DFT results

compound; theory; remark; reaction energy relative to isolated adsorbed species, without coadsorbate interactions [eV]
reaction cyclo[C(C(C)(CH3))CCC(C)CHCH]* → CH3C(C)C(CC)CHCHCC* on Ru(0001); rev-vdW-DF2; not checked against measurements; -0.13